DFT results

orthorhombic manganese(II) telluride (MnTe) [No. 36] by vdW-DF2 (remark: doubtful) → harmonic average of the effective mass of holes over crystal directions 1.515 m_e [expt.: MnTe (hexagonal, P63/mmc): hole mass 0.47 m_e (5e+19 carriers per cm³, 77 to 240 K, p-type, from thermopower)]